KCaBrI2(100) slab in P21/m, 17.5 Å slab by HISS+SOC → theoretical smallest direct gap 5.244 eV
Cs2PbSbH(010) slab in P21/m, 9.3 Å slab by HSE06 hybrid DFT → theoretical smallest direct gap 0.451 eV